First-principles data

Cu2 Mn1 S3 (Fdd2, no. 43) | hybrid DFT (HSE06) | calculated VBM–CBM gap 0.0 eV
Mg1 Pb1 S2 (R-3m, no. 166) | DFT (r2SCAN) | average electron effective mass 0.34 m₀
Au1 Ga5 Y1 (P4/mmm, no. 123) | DFT (r2SCAN) | per-atom electron population of the occupied Ga(4p) states 2.0 | Ga 4p-band center vs. EF (occupied states) -3.84 eV
As8 Co1 Fe3 (P2/m, no. 10) | DFT (r2SCAN) | resistivity–mean free path product along the worst axis 307 ×10⁻¹⁶ Ω m² | current spin polarization 20 %